With r2SCAN, we obtain for Pd$_{3}$Al$_{2}$ (No. 194) a Pd-site V$_{zz}$ of -9.59 ×10²¹ V/m², a palladium electric field gradient (EFG) asymmetry parameter of 0.66, a magnitude of the Pd quadrupole coupling constant of 153 MHz and a highest-frequency Pd NQR line of 42.8 MHz.